DFT results

Formula; Symmetry; Case; Functional; Remark; Result
rubidium palladium hydride (Rb2PdH6); Fm-3m, no. 225; neutral rubidium self-interstitial, supercell size: 36 atoms; r2SCAN+D3(BJ); doubtful; "net spin magnetic moment per cell 0.000 μ_B; largest atomic spin magnetic moment 0.000 μ_B"
Cd2Zn4S3Se3; Pm; Sb substituting for Se (site 2 of 3), 1 in 6; LDA; doubtful; "net spin magnetic moment per cell 0.000 μ_B; largest atomic spin magnetic moment 0.000 μ_B"
Ta2O5 (ditantalum pentoxide); Pmmn, no. 59; cerium incorporated on the tantalum sublattice, doped with 25% cerium; SCAN+rVV10; -; "net spin magnetic moment per cell 0.944 μ_B; largest atomic spin magnetic moment 0.254 μ_B"
InGa6AlN8; P3m1; neutral N interstitial, 48-atom cell; r²SCAN; -; "net spin magnetic moment per cell 1 μ_B; largest atomic spin magnetic moment 0.319 μ_B"
strontium indium nitride (SrIn2N2); P63/mmc, no. 194; neutral indium vacancy, supercell size: 40 atoms; r²SCAN; -; "net spin magnetic moment per cell 1 μ_B; largest atomic spin magnetic moment 0.331 μ_B"
Zn2MgS2Se; Cm, no. 8; silver incorporated on the magnesium sublattice, 1/6 substitution; GGA-PBEsol; doubtful; "net spin magnetic moment per cell 0.259 μ_B; largest atomic spin magnetic moment 0.043 μ_B"
hafnium iron germanide (HfFe2Ge); Fm-3m, no. 225; neutral germanium vacancy, supercell size: 32 atoms; r2SCAN+rVV10; doubtful: the moment doesn't fit the electron count, so bands are partly filled on this k-mesh; "net spin magnetic moment per cell 26.8 μ_B; largest atomic spin magnetic moment 2.579 μ_B"
hafnium zirconium vanadium sulfide (HfZrVS6); R3, no. 146; neutral vanadium vacancy, supercell size: 36 atoms; HISS; -; "net spin magnetic moment per cell 1 μ_B; largest atomic spin magnetic moment 0.509 μ_B"
Ba2CN2Br2; C2/m; neutral Ba vacancy, 28-atom cell; r²SCAN; -; "net spin magnetic moment per cell 2 μ_B; largest atomic spin magnetic moment 0.246 μ_B"
NaBaIrH6; F-43m; Ru substituting for Ir, 1 in 4; r²SCAN; -; "net spin magnetic moment per cell 1 μ_B; largest atomic spin magnetic moment 0.924 μ_B"
SbTeCl; P3m1, no. 156; neutral chlorine vacancy, supercell size: 27 atoms; TM; doubtful: the moment doesn't fit the electron count, so bands are partly filled on this k-mesh; "net spin magnetic moment per cell 0.549 μ_B; largest atomic spin magnetic moment 0.053 μ_B"
GeS2; I-42d; V substituting for Ge, 1 in 16; r2SCAN+rVV10; -; "net spin magnetic moment per cell 1 μ_B; largest atomic spin magnetic moment 0.928 μ_B"
La2Zr2O7 (lanthanum zirconium oxide); Fd-3m, no. 227; europium incorporated on the lanthanum sublattice, 1/8 substitution; GGA-PBEsol; -; "net spin magnetic moment per cell 6 μ_B; largest atomic spin magnetic moment 6.061 μ_B"
Na2CsSbSe4; I-42m, no. 121; neutral cesium vacancy, supercell size: 32 atoms; HSE; doubtful; net spin magnetic moment per cell 1 μ_B
rubidium sodium scandium bromide (Rb2NaScBr6); I4/m, no. 87; sulfur incorporated on the bromine sublattice (2-fold site), 1/30 substitution; GGA-PBEsol; -; "net spin magnetic moment per cell 1 μ_B; largest atomic spin magnetic moment 0.554 μ_B"
NaLaTi2O6 (sodium lanthanum titanate); R3, no. 146; neutral titanium-on-lanthanum antisite defect, supercell size: 40 atoms; PBEsol+SOC; -; "net spin magnetic moment per cell 0.993 μ_B; largest atomic spin magnetic moment 0.522 μ_B; largest single-atom μ_orb (magnitude) 0.001 μ_B"
chalcopyrite silver aluminium diselenide; -; cobalt incorporated on the aluminum sublattice, doped with 10% cobalt; GGA-PBEsol; doubtful: the moment doesn't fit the electron count, so bands are partly filled on this k-mesh; "net spin magnetic moment per cell 3.551 μ_B; largest atomic spin magnetic moment 2.168 μ_B"
YOCl; R-3m; N substituting for O, 1 in 8; LDA; -; "net spin magnetic moment per cell 1 μ_B; largest atomic spin magnetic moment 0.747 μ_B"
molybdenum nitride (Mo2N3); Cm, no. 8; neutral carbon interstitial, supercell size: 30 atoms; r²SCAN; -; "net spin magnetic moment per cell 0.042 μ_B; largest atomic spin magnetic moment 0.026 μ_B"
SnGeSi2O8; P2; neutral Si vacancy (site 2 of 2), 24-atom cell; GGA-PBEsol; -; "net spin magnetic moment per cell 4 μ_B; largest atomic spin magnetic moment 0.480 μ_B"
rubidium magnesium cadmium fluoride (Rb2MgCdF6); Fm-3m, no. 225; neutral fluorine vacancy, supercell size: 30 atoms; r2SCAN+D4; -; "net spin magnetic moment per cell 1 μ_B; largest atomic spin magnetic moment 0.174 μ_B"
ScAsO3; R3m, no. 160; tin incorporated on the arsenic sublattice, 1/7 substitution; GGA-PBEsol; -; net spin magnetic moment per cell 1 μ_B
potassium sodium iron oxide (K2NaFeO3); Cmme, no. 67; sulfur incorporated on the oxygen sublattice (next to 1 Fe), 1/12 substitution; r²SCAN; -; "net spin magnetic moment per cell 0.000 μ_B; largest atomic spin magnetic moment 3.690 μ_B"
Ga7N2P3As2; P1; neutral N interstitial, 28-atom cell; GGA-PBEsol; doubtful: the moment doesn't fit the electron count, so bands are partly filled on this k-mesh; "net spin magnetic moment per cell 0.592 μ_B; largest atomic spin magnetic moment 0.072 μ_B"